r²SCAN+rVV10 predicts that bare Al(110) following fluorine adsorption, 17.8 × 10¹⁴ cm⁻² F added (in-plane supercell area: 0.90 nm2) (remark: a rebuilt layer, which a real surface needn't reach; from a provisional projection) has a mean F-Al ICOHP (added F bonded to 2 Al) of -4.95 eV and a mean F-Al bond order ICOBI (added F bonded to 2 Al) of 0.37. r²SCAN+rVV10 gives hydroxylated α-Al2O3(0001), with 15.3 bridging OH per nm², after adsorbing 5.8 HF per nm² (1.37 nm² cell) (remark: a rebuilt layer, which a real surface needn't reach; from a provisional projection) a mean F-Al ICOHP (added F bonded to 2 Al) of -4.95 eV and a mean F-Al bond order ICOBI (added F bonded to 2 Al) of 0.34.